PBEsol predicts that the (100) surface of Cd2HgSSe2 (I-4m2) (8.5 Å film) has a surface energy per unit area of 0.30 J/m2. v2-sregTM gives Hf2Zr3Se7Te3 (Cm) a theoretical electronic band gap of 0.00 eV.